{"formula": "amorphous phase of InGaZnO₄ (270 K/ps quench)", "case": "Ga atom (bonded to 4 O and 1 H; to 4 O without the defect; 1.81 Å from the defect) at interstitial H (charge -1; as H on metal; nearest metals Ga at 1.7 Å, Ga at 1.8 Å, Ga at 2.5 Å, In at 2.8 Å and Ga at 3.2 Å)", "xc": "DFT (r2SCAN)", "remark": "such values missed their lab check; a learned potential made the glass; usually not the lowest form at this charge; includes a lasting rearrangement of the glass", "⁷¹Ga quadrupolar coupling constant C_Q [MHz]": 16.4, "η (EFG)": 0.57}